We ran harmonic transition-state theory on r2SCAN+rVV10//rev-vdW-DF2 on the reaction Ir(cyclo[CH2CH2CHCHCH2CHCHCH])(Cp)* → Ir(Cp)* + cyclo[CH2CH2CHCHCH2CHCHCH]* on Ir(100) (remark: the same calculation in rev-vdW-DF2 missed its lab check on barriers; a much lower path may exist; an earlier saddle may be higher) and found that its log10(k_rev/s⁻¹) at 300 °C, per site at unit coverages is -8.4. We ran r2SCAN+rVV10 with PBEsol's Born charges and ε∞ on perovskite BaTiO3 with 2 Y for Ba and 2 Al for Ti in 8 formula units (one quasi-random cell, stress-free, space group Cm, pseudocubic axes a ≤ b ≤ c, single domain at 0 K and fixed strain) (remark: this method missed its lab check; the cell is polar, so this may be a frozen ferroelectric's response) and found that its differential permittivity along b averaged over fields from −1 to +1 MV/cm is 90.5, its polarization change ΔP along b under a field of 1 MV/cm applied in the stiffer sense is 6.88 μC/cm², its energy stored per unit volume in a 1 MV/cm field along the stiffer of the ±b directions is 3.25 J/cm³, its change in polarization on applying 1 MV/cm along the softer of the ±b directions is 8.98 μC/cm² and its W_st (1 MV/cm, E ∥ b, softer sense) is 4.44 J/cm³. When the (V_O + Al_Ga) complex in β-Ga2O3 (6 O around the Ga site (mean 2.00 Å) and 3 Ga around the O site (mean 1.87 Å), M = 1 μ_B for charge +1, 0 μ_B for charge 0, charge +1 in its metastable form) is calculated with HISS (remark: one charge is never the lowest (negative U); the pair isn't bound at some charges; such values missed their lab check), the free-to-bound emission linewidth at 0 K (electron capture in charge state +1) is 0.57 eV. When the reaction Cr(hfac)* + F* + Hhfac(g) → Cr(hfac)2* + HF(g) at a top Cr atom (originally bonded to 5 F) on fivefold site on the (01-12) surface of CrF3 (A = 1.27 nm² per surface cell) is calculated with r2SCAN+rVV10 (remark: not checked against measurements; a state may be metastable), the reaction energy of the ligand's uptake is 0.25 eV. We ran TASK on an O vacancy next to 2 substitutional N on 2 neighboring O sites, near the interface of amorphous HfO2 on amorphous SiO2 (at a depth of 1.2 Å in amorphous HfO2 from interface 1) (remark: one site in one model; involves a charge at which two N have bonded as N2 or its anion; the defect moves or rebonds away from this site; a nearby site is lower; a lower state of another sort isn't counted; an unsure charge correction; the same calculation in HSE06 missed its lab check) and found that its Fermi level above the amorphous HfO2 VBM at which charge states +5 and 0 have equal formation energy is 1.87 eV. When an O atom (bonded to 2 Ga and 1 Zn; 3.94 Å from the defect) at an O vacancy (charge +2; the missing O was bonded to 3 Ga; nearest metals Ga at 2.0 Å, Ga at 2.5 Å, Ga at 3.1 Å, Ga at 3.5 Å and Ga at 3.5 Å) in a-GaZnO (Ga:Zn = 2:1) is calculated with LAK on r2SCAN geometries (remark: such values missed their lab check; a learned potential made the glass), the ¹⁷O C_Q is 4.70 MHz. When an Os_Ti center in tetragonal SrTiO3 (space group I4/mcm, no. 140) (charge 0, spin 1, about C1 symmetry, nucleus: O with 1 Os at 1.94 Å, 1 Ti at 2.00 Å and 3 Sr at 2.68 to 2.78 Å, 1.94 Å from the atom with the most spin) is calculated with HSE06 (remark: some of the distortion may be the host's own), the ¹⁷O principal hyperfine coupling constant (smallest in magnitude) is 8.66 MHz, the principal component of A(¹⁷O) with the second-largest magnitude is -9.36 MHz, the ¹⁷O principal hyperfine coupling constant (largest in magnitude) is -10.3 MHz and the core-polarisation term of the isotropic ¹⁷O HFCC is 9.13 MHz. When the etch step CH3F(g) → CH3 (on 1 Ge) + F (on 1 Si) (CH3F breaking its C-F bond) on bare Si0.5Ge0.5(100) in the p(2×2) buckled-dimer reconstruction (1.22 nm² slab model) is calculated with r2SCAN+rVV10 (remark: one random arrangement of the alloy), the barrier ZPE correction (referenced to the adsorbed initial state) is -0.06 eV, the transition-state ZPVE relative to that of the separated reactants is -0.01 eV, the ZPE correction to the reactant adsorption energy is 0.04 eV and the zero-point energy difference, product minus isolated reactants is 0.00 eV. We ran optB86b-vdW on r2SCAN geometries on W migration by the vacancy mechanism in OsAl (space group Pm-3m) (starting from W on Os's site and a vacancy of Os, whose lowest pair has W moved to Al's site) (remark: not checked against measurements; may not be converged with the cell's size; the host rearranges differently round the pair and the lone vacancy) and found that its solute–vacancy binding enthalpy at 0 K (positive when the pair is bound) is 0.80 eV. When (V_O + N) near the interface of amorphous SiO2 with overlying orthorhombic Hf0.5Zr0.5O2(100) (at a depth of 0.7 Å in orthorhombic Hf0.5Zr0.5O2, measured from interface 1) is calculated with r2SCAN (remark: one site in one model; shallow levels aren't counted; the defect moves or rebonds away from this site; includes a wider rearrangement of the stack; a more oxidized form may be more stable; its depth differs with its charge), the stable charge q for E_F at the VBM of orthorhombic Hf0.5Zr0.5O2 is 5 e. We ran rev-vdW-DF2 on SiI2CH2CHCH2 on Co/Si-terminated CoSi2(110) (remark: some starts fell apart, so it may be short-lived) and found that its net atoms-in-molecules (AIM) charge of the adsorbate is -1.10 e, its ΔΦ_ads at an area of 1.21 nm² per adsorbate is -0.21 eV and its highest harmonic vibrational frequency of the adsorbate is 2973 1/cm. When the reaction O-H* + WF6 → O-WF5* + HF (first ligand exchange) on SiO2(10-10) α-quartz surface bearing 7.6 vicinal silanols/nm² (lateral cell area of 1.31 nm²) is calculated with transition-state theory on r2SCAN+rVV10 (remark: this method missed its lab check on barriers), the log10 r (r in s⁻¹ per free site), from the gas phase at 1 Torr and 100 °C is -1.6, the log10 r (r in s⁻¹ per free site), from the gas phase at 1 Torr and 200 °C is -1.2, the log10 r (r in s⁻¹ per free site), from the gas phase at 1 Torr and 300 °C is -0.9, the log10 r (r in s⁻¹ per free site), from the gas phase at 1 Torr and 400 °C is -0.7, the log10 of the surface reaction rate constant in s⁻¹, starting from the adsorbed state, at 100 °C is 4.8 and the log10 of the surface reaction rate constant in s⁻¹, starting from the adsorbed state, at 200 °C is 6.1. When a substrate-free layer, 0.68 nm thick, parallel to the (112) plane of NbAs (space group I41md, no. 109) ([11-1] transport at 300 K, asymmetrically terminated film of 6 atomic planes, Nb-terminated top side decorated with ordered F adatoms at an areal density of 3.2 nm⁻²) is calculated with RPBE on rescaled r2SCAN geometries (remark: not checked against measurements; functionals differ widely on its moments; very sensitive to the Fermi level), the Sharvin conductance per unit width is 1.02 G₀/nm, the conductance per unit cross-section in the ballistic limit is 0.115 ×10¹⁵ S/m², the ballistic conductance per unit area relative to bulk is 3.61, the bulk-normalized conductivity (CRTA, same τ as bulk) is 1.55 and the majority-spin fraction of the ballistic conductance is 40 %. We ran HSE06 on an N dangling bond (backed by two Si) with added F near the interface of Si3N4 on the polar faces of GaN (2.7 Å into the amorphous Si3N4 from interface 1, the Ga face, (0001), of GaN against Si3N4) (remark: one site in one model; the site was built around H, so may be tight; a lower structure may be missing; the passivant doesn't stay bonded at the defect; the defect moves or rebonds away from this site; not checked against measurements) and found that its binding energy of F referenced to interstitial F (4.7 Å into the amorphous Si3N4), Fermi energy at mid-gap of GaN, positive = bound is -0.58 eV and its F dissociation energy to an interstitial site 4.7 Å into a-Si3N4, E_F at the GaN CBM (positive if bound) is -0.88 eV. We ran rev-vdW-DF2 on the conversion of MoNI3* and H* to MoNI2* and HI* on the mixed Mo–N termination of β-Mo2N(001) (remark: this method missed its lab check; the program warned about an electronic state; the barrier may be far too high, as the path may not begin at the reactant's lowest pose; the path's real top is probably higher; probably too high; only an estimate, as no saddle converged) and found that its barrier height from the separately adsorbed reactants is 2.31 eV. When a free-standing 0.46 nm diameter [0001] nanowire of Ta2N (space group P-3m1) (6 atoms per repeat, as Ta4N2, 300 K, current along the wire) is calculated with PBEsol on rescaled r2SCAN geometries (remark: not checked against measurements), the conductance in the ballistic limit (Fermi energy shifted by -0.2 eV) is 1.03 G₀, the conductance in the ballistic limit (Fermi energy shifted by -0.1 eV) is 1.59 G₀, the conductance in the ballistic limit (Fermi energy shifted by +0.1 eV) is 1.61 G₀ and the conductance in the ballistic limit (Fermi energy shifted by +0.2 eV) is 1.97 G₀. When layered hexagonal (held flat) Zn0.67Mg0.33O with uncompensated vacancies on 4.17% of the O sites (zero pressure, one Zn32Mg16O46 SQS) is calculated with r2SCAN+rVV10 (remark: not checked against measurements), the a is 3.416 Å and the c lattice parameter is 4.341 Å. When O on S's site next to P on S's site in 2H-MoS2 (space group P63/mmc) (2H polytype, at the measured lattice, charge -1, C3v symmetry, local vibrational mode: the 3rd highest of 3, mostly of atoms other than the defect's O and P, in a phonon gap) is calculated with r2SCAN (remark: its lab check passed, but had no case like this), the ν_harm is 248 1/cm. When the etch step PF3(g) → F (on 1 Al) + PF2 (on 2 Al and 1 O) (PF3 breaking its P-F bond) on bare α-Al2O3(1-102) slab (1.22 nm² slab model) is calculated with HSE06-D3(BJ)//r2SCAN+rVV10 (remark: not checked against measurements), the ΔE (separated reactants → product) is -2.05 eV. When a Cl atom (bonded to 3 Ru of the surface; one of 2 alike) of reacted WCl6 (split into Cl4W (on Ru) and 2 × Cl (on Ru)) on pristine ruthenium (0001) substrate (adsorbed at a surface density of 0.99 × 10¹⁴ per cm²) is calculated with r2SCAN ΔSCF on r2SCAN+rVV10 geometries (remark: not checked against measurements; other products may be lower), the ΔBE(Cl 2p3/2) vs. Cl bonded to W in WCl6(g) (adsorbate-free surface work function Φ added) is -1.84 eV, the Cl 2p3/2 BE shift, initial-state part (adsorbate-free surface WF added, reference: Cl bonded to W in gas-phase WCl6) is 0.49 eV and the Cl 2p3/2 BE shift due to final-state effects, referenced to Cl bound to W in WCl6 vapor (WF of the adsorbate-free surface added to the BE) is -2.33 eV. We ran r2SCAN+rVV10 on perovskite-phase SrTiO3 with 1 bismuth and 1 sodium co-substituted for strontium in every 8 formula units (lowest-energy configuration found, zero stress, space group P1, pseudocubic axes with a ≤ b ≤ c) (remark: this method missed its lab check; functionals give different space groups; the cell is polar, so this may be a frozen ferroelectric's response; its force constants are noisier than usual; omits the quantum motion that keeps real SrTiO3 non-polar) and found that its soft-mode frequency ω_s in the a direction is 36 1/cm, its soft-mode frequency along the b axis is 25 1/cm, its frequency of the soft mode polarized along c is 54 1/cm, its a-axis soft-mode contribution normalized to the a-axis ionic dielectric constant is 0.14, its Δε_soft/ε_ion along b is 0.79 and its ratio of the soft-mode dielectric strength to the ionic permittivity along c is 0.33. We ran HSE06 + one-dimensional multiphonon theory on a Cu_Mg center in rock-salt MgO (net magnetization 1 μB (q = 0), 0 μB (q = -1)) (remark: such values missed their lab check badly, and real capture can be far faster) and found that its electron capture cross-section σ_n at room temperature via direct multiphonon emission, defect charge q = 0 before capture is 8.2e-18 cm², its electron capture cross-section σ_n at 150 K via direct multiphonon emission, defect charge q = 0 before capture is 6.9e-18 cm², its electron capture cross-section σ_n at 450 K via direct multiphonon emission, defect charge q = 0 before capture is 1.4e-17 cm², its C_n (300 K, direct multiphonon capture, defect charge q = 0 before capture) is 1.6e-10 cm³/s and its activation energy of the electron capture cross-section near 300 K, charge state 0 is 0.03 eV. When N on Si's site with added H near the interface of SiO2 on Si0.75Ge0.25(001) strained to Si (distance from interface 1 into the Si0.75Ge0.25: 8.1 Å) is calculated with TASK (remark: one site in one model; shallow levels aren't counted; the passivant doesn't stay bonded at the defect), the q (E_VBM ≤ E_F ≤ E_CBM, Si0.75Ge0.25) is 0.00 e. When a recoiling N atom in GaN (space group P63mc) (wurtzite structure, bonded to 4 Ga, 192-atom cell at 0 K, kicked about 3° off the line of one of its bonds, away from that neighbour, 68° from pointing at a bonded neighbour, 107° from the c axis, on a line that passes 1.4 Å from the N atom 4.3 Å ahead, one trajectory after a recoil of 17.2 eV) is calculated with r2SCAN molecular dynamics, the PKA displacement at t = 291.72 fs is 4.14 Å and the PKA displacement at t = 439.48 fs is 4.45 Å.